Simulation summary

[PBEsol] MgPt5Ag2 (I4/mmm), (100) surface, 9.8 Å film: E_surf = 1.8 J/m^2
[r2SCAN+rVV10] Bi2Te3-type In2Te3, Ta on the In site, 1 out of 14: DOS within ~0.4 eV of E_F = 0.220 states/eV per atom
[r²SCAN] TiCo2Al (100) (Imm2), film 6.2 angstroms in thickness (remark: doubtful: it includes the strain energy of another functional's geometry): E_surf = 2.3 J/m^2
[HISS] Ta4Al2CN (P-3m1), (11-20) surface, 4.5 Å film: theoretical energy gap = 0.0 eV
[r2SCAN+rVV10+SOC] SrMgAu2Ge2 (C2/m), In on the Au site, 1 out of 8 (remark: doubtful: it includes the strain energy of another functional's geometry): substitution energy = 0.9 eV
[r²SCAN] V2CS (R-3m), Se on the S site, 1 out of 7: length of lattice vector a = 3.118 Å, cell parameter along the c axis = 16.48 Å, average nearest-neighbor distance at the 6-coordinate dopant site = 2.561 Å, ΔV/V (per-atom volumes) = 1.217 %
[r2SCAN+SOC] Mg2Pt9Ag (P4/mmm): DOS within ~0.4 eV of E_F = 0.759 states/eV per atom
[BEEF-vdW] W3Pt (Pm-3n): volume per atom = 16 Å^3/atom
[HSE06] RbMgCrBr6 (P312): volume per atom = 34 Å^3/atom
[vdW-DF] RhCoCu2Al6 (11-20) (P3m1), film 8.1 angstroms in thickness (remark: doubtful: it includes the strain energy of another functional's geometry): E_surf = 1.4 J/m^2
[optPBE-vdW] PbTe3 (P4/nmm), (100) surface, 8.9 Å film (remark: doubtful: the reference from which the result counts may be unsound): E_surf = 0.3 J/m^2
[PBEsol] Ga2AlIn3N6 (P1): average electron effective mass = 0.09 m_e
[r2SCAN+SOC] SrCuGa2Al (100) (I-4m2), film 10.5 angstroms in thickness: WF = 3.7 eV
[r²SCAN] UBi (Fm-3m) (remark: doubtful): Voigt–Reuss–Hill shear modulus = 27.92 GPa, Hill Young's modulus E_H = 71.01 GPa, C11 = 140.9 GPa, C12 = 7.23 GPa, C44 = 14.12 GPa, polycrystalline Poisson's ratio ν (Hill average) = 0.272
[r²SCAN] Al7P3As3Sb (Imm2), neutral Sb antisite on the As site (site 1 of 3), cell size N_atoms = 28: theoretical largest E_g near the Fermi energy = 1.177 eV, theoretical energy of the lowest unoccupied state relative to the highest occupied state = 1.177 eV
[HISS] Ca2MgWN4 (Pmn21): average electron effective mass = 1.25 m_e